Computed values

compound, system, method, remark, "r(I–Hf) for the newly formed bond, product [Å]"
fluorinated monoclinic HfO2(-111) surface at a F coverage of 18.3 nm⁻², "ligand transfer F* + HI → I* + HF, which hands I to a top Hf atom (originally bonded to 5 F and 3 O), 1.31 nm² supercell", r²SCAN+rVV10, "the starting site has a lower form; the surface is metastable, as it has a lower form", 2.76